HSE06 predicts that TaTiMoAl8Ni (P3m1) (remark: doubtful: it includes the strain energy of another functional's geometry) has an energy relative to the composition-weighted average of Ta2MoAl8Ni and Ti2MoAl8Ni in their P3m1 forms of -11.64 meV/atom.